DFT results

At the RPBE//rev-vdW-DF2 level, Ir(hfac)(CO)2 adsorbed on Ir(111) precovered with 1.2 hfac per nm² (1.61 nm² cell, hfac: hexafluoroacetylacetonate) (remark: the same calculation in rev-vdW-DF2 missed its lab check on clean surfaces) shows an adsorbate binding energy (negative = attractive) of -0.49 eV and a change in adsorption energy relative to the clean surface (positive = weaker binding) of -0.42 eV.
At the optB88-vdW//rev-vdW-DF2 level, Al(N(CH3)2)2(dmap) adsorbed on Al-terminated NiAl(100) (dmap: 1-dimethylamino-2-propoxide) (remark: the same calculation in rev-vdW-DF2 missed its lab check) shows an adsorbate binding energy (negative = attractive) of -3.47 eV and an E_f [Al(s)/CH4(g)/H2O(g)/NH3(g)/H2(g) references] of 2.42 eV.
According to r2SCAN+rVV10//rev-vdW-DF2, CH3 adsorbed on Co/Si-terminated CoSi(100) precovered with 1.9 (EtCp) per nm² (1.56 nm² cell) (remark: the same calculation in rev-vdW-DF2 missed its lab check on clean surfaces; the slab's lower magnetic state isn't used) has an adsorbate binding energy (negative = attractive) of -2.17 eV.
At the r2SCAN+rVV10//rev-vdW-DF2 level, HCOOH on N(CH3)2-precovered Mo(321) (3.6 N(CH3)2/nm²) (in-plane cell area 1.11 nm²) (remark: the same calculation in rev-vdW-DF2 missed its lab check on clean surfaces) shows an adsorbate binding energy (negative = attractive) of -1.78 eV and a change in adsorption energy relative to the clean surface (positive = weaker binding) of 0.27 eV.